Simulation summary

transition-state theory on ωB97M-V//r²SCAN+rVV10 predicts that the reaction O-[C3H9Si]* + Y(MeCp)3 → O-Y(MeCp)2* + [C3H9Si]MeCp (Y(MeCp)3 = tris(methylcyclopentadienyl)yttrium) at a full inhibitor layer of (dimethylamino)trimethylsilane (bound by SiMe3(NMe2) + H* → SiC3H9* + C2H7N; 2.5 per nm²), less one molecule per cell, on a-HfO2 (6.7 OH/nm²) (1.19 nm² surface unit cell, gas-phase pressure of 10 Pa) (remark: not checked against measurements; a higher saddle may lie on the way; a spectator ligand has slipped on or left its metal; one patch of a glass that a learned potential made; with estimated vibrations) has a log10 k_fwd (k_fwd in s⁻¹, adsorbed reactant) at 250 °C of -24.0.